Computed values

[LAK on r2SCAN geometries] amorphous In-Ga-O with In:Ga = 2:1, In atom (bonded to 6 O at 2.12 to 2.65 Å), defect-free, quenched sample 8 (remark: such values missed their lab check, which had only other elements; a learned potential made the glass): ¹¹⁵In quadrupolar coupling constant C_Q = -248 MHz
[LAK on r2SCAN geometries] amorphous In-Zn-O with In:Zn = 5:1, In atom (bonded to 6 O at 2.10 to 2.44 Å), defect-free, quenched sample 4 (remark: such values missed their lab check, which had only other elements; a learned potential made the glass): ¹¹⁵In quadrupolar coupling constant C_Q = 187 MHz